Calculated properties

ordered Mg0.5Zn0.5S0.75Se0.25 (Cmm2)
functional: DD-r2SCANH+SOC
calculated band gap: 4.12 eV

MnFeNi (Imm2)
functional: r²SCAN
calculated band gap: 0.00 eV

Ba4Sr2ZrO8 (I4/mmm)
functional: r²SCAN
highest Γ-point phonon frequency of the simulation cell: 554.6 1/cm
enthalpy of mixing ΔH_mix from the Fm-3m end members Sr6ZrO8 and Ba6ZrO8: 32.52 meV/atom

MoPt2 (Immm), -3% uniaxial deformation along [010], cell otherwise fixed
functional: MEAM (force field)
minimum optical phonon frequency ω_min at the Γ point (imaginary modes negative): 106.4 1/cm

zinc-blende BeSe (F-43m), ε_biax = -1.5% in the (001) plane
functional: r²SCAN
minimum optical phonon frequency ω_min at the Γ point (imaginary modes negative): 504.8 1/cm
κl,avg (300 K): 111.5 W/(m K)
300 K lattice thermal conductivity (LTC) transverse to the c axis: 110.7 W/(m K)
c-axis phonon thermal conductivity κph at T = 300 K: 113.0 W/(m K)
Tr(κL)/3 at 300 K with zero isotopic mass variance: 280.1 W/(m K)

ordered Mg0.4Zn0.6O (Cm), using the Cd2Zn3O5 cell parameters
functional: GGA-PBEsol
remark: without LO-TO splitting
highest Γ-point phonon frequency: 500 1/cm

Fe5Ni (P4/mmm)
functional: PET-OMat-S (machine-learned potential)
remark: not the ground state
average volume per atom: 11.6 A^3/atom

Fe3Co4Ge (P4/mmm), pressurized to 8 GPa
functional: r2SCAN+rVV10
average DOS within approximately ±0.2 eV of the Fermi level: 0.319 states/eV per atom
near-EF spin polarization: -5.58 %
largest single-site spin moment (m_max): 3.065 Bohr magnetons

ScAu4In (Cmmm)
functional: r2SCAN+SOC
average volume per atom: 18.3 A^3/atom

ScZrAl4 (F-43m), using the ScZrGa4 cell parameters
functional: r2SCAN+SOC
average DOS within approximately ±0.2 eV of the Fermi level: 0.348 states/eV per atom

Ti3Al (Pm-3m), on the lattice of Ti3In
functional: revTPSS
remark: doubtful
avg. Fermi velocity vF: 1.590 10⁵ m/s

MgScNO (P4/mmm), pressurized to 2.5 GPa
functional: r²SCAN
length of lattice vector a: 3.102 Å
c-axis lattice parameter: 4.352 Å
crystal density: 3.937 g/cm3
nearest-neighbor distance averaged over all atoms: 2.176 Å
distance from magnesium to the closest atom in its first coordination shell: 2.176 Å
longest Mg–neighbour distance in the first coordination sphere: 2.193 Å

perovskite KZnF3
functional: mBJ
calculated band gap: 6.79 eV

Fe3S4 (Fd-3m), pressurized to 5 GPa
functional: GGA-PBEsol
remark: doubtful
length of lattice vector a: 9.130 Å
crystal density: 5.162 g/cm3
nearest-neighbor distance averaged over all atoms: 2.106 Å
mean distance between the sulfur site and the 4 closest atoms: 2.193 Å
observed: Fe3S4 (greigite, spinel, Fd-3m) at ambient pressure: density 4.05 g/cm³ (approximate value)

ZrW2C (P63/mmc)
functional: HSE12s+SOC
calculated band gap: 0.00 eV

Sc2C (P-3m1), +1% biaxial strain in the (0001) plane
functional: MS-PBEl
average DOS within approximately ±0.2 eV of the Fermi level: 0.821 states/eV per atom
avg. Fermi velocity vF: 2.135 10⁵ m/s
strain energy per atom: 2.392 meV/atom
average in-plane stress (tensile positive): 2.286 GPa

V2MoN3 (R32)
functional: HSE06
enthalpy of formation: -1.01 eV per atom

LiAgSc2S4 (I-4)
functional: PET-MAD-S 1.6 (machine-learned potential)
average volume per atom: 23.5 A^3/atom

ordered Ca2Si0.5Ge0.5O4 (F222)
functional: HISS
speed of sound (shear waves, polycrystal): 3.803 km s⁻¹
ΘD (elastic): 531.7 K

ordered SrTe0.25Se0.75 (R-3m)
functional: r2SCAN+D3(BJ)
minimum optical phonon frequency ω_min at the Γ point (imaginary modes negative): 58.78 1/cm
mean electronic dielectric constant ε∞: 4.931
direction-averaged n(0): 2.221
refractive index difference ne − no: -0.007

elpasolite Cs2LiLuCl6
functional: HSE06
calculated Eg^dir: 6.787 eV

Al4P3As (Amm2)
functional: SCAN0
calculated band gap: 2.90 eV

SnZrS3Se (Cm)
functional: HSE06+D3(BJ)
enthalpy of formation: -1.12 eV per atom

La2PtTe (R-3m)
functional: r²SCAN
enthalpy of formation: -1.54 eV per atom

CuO (F-43m), under uniaxial strain of -1.2% in the [110] direction
functional: GGA-PBEsol
average DOS within approximately ±0.2 eV of the Fermi level: 1.162 states/eV per atom
avg. Fermi velocity vF: 2.832 10⁵ m/s
strain energy per atom: 0.235 meV/atom
uniaxial stress (tension positive): -0.593 GPa

W2Mo2S7Se (P3m1), -0.75% biaxial strain in the (0001) plane
functional: r2SCAN+D3(BJ)
calculated band gap: 0.91 eV

Na4BaP2 (R-3m)
functional: GGA-PBEsol
remark: without LO-TO splitting
highest Γ-point phonon frequency: 245 1/cm

W2Mo2SSe7 (P3m1)
functional: r2SCAN+rVV10
enthalpy of formation: -0.72 eV per atom

KHg2GaSe4 (I-4)
functional: HSE06
average volume per atom: 30.6 A^3/atom

Zr3FeO (Pm-3m)
functional: r²SCAN
remark: not the ground state
magnetic moment per atom: 0.49 Bohr magnetons per atom

Ag3Cd2BiO6 (C2/m)
functional: r²SCAN
remark: without LO-TO splitting
highest Γ-point phonon frequency: 579 1/cm

Au2PtIn (I4/mmm)
functional: PET-MAD-S 1.6 (machine-learned potential)
enthalpy of formation: -0.23 eV per atom